r2SCAN meta-GGA gives La2Ni3CuSn4 [P-4m2] a DOS(EF) (with SOC) of 0.50 per eV per atom.
r2SCAN meta-GGA gives the Zr-Mn-Ir compound Zr5Mn4Ir [P4/mmm] a DOS(EF) (with SOC) of 0.84 per eV per atom and a spin-orbit-corrected cohesive energy E_coh of 4.91 eV/atom.
r2SCAN meta-GGA gives the Y-Cu-Sn compound YCu2Sn2 [C2/m] a DOS(EF) (with SOC) of 0.23 per eV per atom.
r²SCAN+rVV10 gives BaPtBr5 [C2/c] a DOS(EF) (with SOC) of 0.03 per eV per atom.
r²SCAN+rVV10 gives barium iridium boride (BaIrB) [P4/nmm] a DOS(EF) (with SOC) of 0.45 per eV per atom.
r2SCAN meta-GGA gives Pd3Sn2As [Cmc21] a DOS(EF) (with SOC) of 0.31 per eV per atom.
r²SCAN+rVV10 gives the Sr-In-Bi compound Sr3In4Bi4 [Immm] a DOS(EF) (with SOC) of 0.29 per eV per atom.
r2SCAN meta-GGA gives Cr2RhTe4 [Fdd2] a DOS(EF) (with SOC) of 0.36 per eV per atom.
r2SCAN meta-GGA gives the Sm-Au-In compound SmAuIn [P-62m] a DOS(EF) (with SOC) of 0.40 per eV per atom.
r2SCAN meta-GGA predicts that the Sr-Ir-Zn compound Sr2Ir2Zn3 [C2/m] has a DOS(EF) (with SOC) of 0.45 per eV per atom.
r2SCAN meta-GGA predicts that the Rh-Ta-Al compound Rh2TaAl [P4/mmm] has a DOS(EF) (with SOC) of 0.46 per eV per atom and a spin-orbit-corrected cohesive energy E_coh of 6.27 eV/atom.
r2SCAN meta-GGA predicts that Hf2Co5B4 [Fmmm] has a DOS(EF) (with SOC) of 0.45 per eV per atom and a spin-orbit-corrected cohesive energy E_coh of 5.92 eV/atom.
r2SCAN meta-GGA predicts that Al3CuIrNiZr3 [P-6] has a DOS(EF) (with SOC) of 0.29 per eV per atom and a spin-orbit-corrected cohesive energy E_coh of 5.45 eV/atom.
r2SCAN meta-GGA gives the Y-In-Sn compound Y2In9Sn [P4/mmm] a DOS(EF) (with SOC) of 0.46 per eV per atom.
r2SCAN meta-GGA predicts that the La-Pt-Sn compound LaPtSn2 [Cmcm] has a DOS(EF) (with SOC) of 0.37 per eV per atom.
r2SCAN meta-GGA gives the Sr-Au-Zn-Ga compound SrAuZnGa2 [I-4m2] a DOS(EF) (with SOC) of 0.41 per eV per atom.
r2SCAN meta-GGA gives the Ta-Nb-Au compound Ta3Nb2Au [P4/mmm] a DOS(EF) (with SOC) of 0.82 per eV per atom.
r2SCAN meta-GGA predicts that the Ba-Zn-Sn compound Ba2Zn3Sn [Fmmm] has a DOS(EF) (with SOC) of 0.44 per eV per atom.
r2SCAN meta-GGA gives the Mg-Bi compound Mg3Bi [Pm-3m] a DOS(EF) (with SOC) of 0.39 per eV per atom.
r2SCAN meta-GGA predicts that YbNi4As2 [P42/mnm] has a DOS(EF) (with SOC) of 1.15 per eV per atom.
r2SCAN meta-GGA gives the Mg-Ag-Au compound MgAgAu [Cmcm] a DOS(EF) (with SOC) of 0.24 per eV per atom.
r2SCAN meta-GGA gives Zr10Ga3Sb3 [P-62m] a DOS(EF) (with SOC) of 0.47 per eV per atom.
r2SCAN meta-GGA gives zirconium rhenium nitride (Zr4Re2N) [Fd-3m] a DOS(EF) (with SOC) of 0.53 per eV per atom.
r2SCAN meta-GGA gives AuGa8 [I4/mmm] a DOS(EF) (with SOC) of 0.36 per eV per atom.